{"compound": "Ca8CuNi3", "space_group": "Pm", "method": "SCAN+rVV10", "electronic density of states near the Fermi level (within about 0.4 eV) [states/eV per atom]": 0.757}
{"compound": "Ni7PtAl4", "space_group": "Pm", "method": "HISS", "electronic density of states near the Fermi level (within about 0.4 eV) [states/eV per atom]": 0.326}
{"compound": "4Hc-TaSe2", "method": "DFT (LDA)", "electronic density of states near the Fermi level (within about 0.4 eV) [states/eV per atom]": 0.682}
{"compound": "Co2Pt2Ni3Al7", "space_group": "P4/mmm", "method": "DFT-r2SCAN", "electronic density of states near the Fermi level (within about 0.4 eV) [states/eV per atom]": 0.433, "Voigt–Reuss–Hill shear modulus [GPa]": 72.57, "Hill Young's modulus E_H [GPa]": 193.2, "C11 [GPa]": 247.5, "C12 [GPa]": 150.2, "C13 [GPa]": 175.3}
{"compound": "Au3RuF7", "space_group": "Imm2", "method": "DFT (LDA)", "electronic density of states near the Fermi level (within about 0.4 eV) [states/eV per atom]": 0.608, "degree of spin polarisation around E_F [%]": -27.54, "largest atomic spin magnetic moment [Bohr magnetons]": 1.630}
{"compound": "Ti2PtAl3", "space_group": "P6_3/mmc", "method": "vdW-DF-C09", "electronic density of states near the Fermi level (within about 0.4 eV) [states/eV per atom]": 0.944, "degree of spin polarisation around E_F [%]": -4.57, "largest atomic spin magnetic moment [Bohr magnetons]": 0.320}
{"compound": "Ta5WCo6", "space_group": "Immm", "system": "fixed Ta5WMo6 cell", "method": "r2SCAN+rVV10", "electronic density of states near the Fermi level (within about 0.4 eV) [states/eV per atom]": 0.503, "degree of spin polarisation around E_F [%]": 43.42, "largest atomic spin magnetic moment [Bohr magnetons]": 1.841}
{"compound": "Ti2Nb2WRu3", "space_group": "P4mm", "system": "ordered, space group P4mm, 33% unlike pairs", "method": "HSE12s", "electronic density of states near the Fermi level (within about 0.4 eV) [states/eV per atom]": 0.357}